Computed values

Q: What does ωB97M-V//r²SCAN+rVV10 with a CCSD(T) cluster correction give for the etch step (*O)2SiF2 + HF(g) + HF(g) → (*O)SiF3 + *OH + HF(g) (HF breaking the Si-O back bond, with a second HF as the proton's relay; once the site has reacted with 1 HF) on α-cristobalite SiO2(101) with 4.9 single silanols per nm² (1.63 nm² cell) (remark: r2SCAN+rVV10 missed its lab check on barriers; a higher saddle may lie on the way)?
A: The activation energy Ea, referenced to the adsorbed state is 1.65 eV, the energy of the transition state relative to the isolated reactants is 0.45 eV and the Ea,rev (from the adsorbed products) is 1.22 eV.

Task: estimate the RPBE//r²SCAN+rVV10 result for the etch step (*Si)SiF3 + H2O(g) → *SiH + SiF3(OH)(g) (H2O breaking the last Si-Si back bond; once the site has reacted with 2 HF) on H-covered Si(110) with one adatom bound to each topmost Si (periodic slab with a lateral area of 1.25 nm²) (remark: r2SCAN+rVV10 missed its lab check on barriers).
Answer: forward barrier from the adsorbed state 1.20 eV and E(TS) − E(separated reactants) 1.22 eV